* Zr2Pt2Si3Ge [Pmm2]: PBE average DOS within approximately ±0.4 eV of the Fermi level 0.508 states/eV per atom
* RuCoAl2 [No. 166]: AM05 average DOS within approximately ±0.4 eV of the Fermi level 0.703 states/eV per atom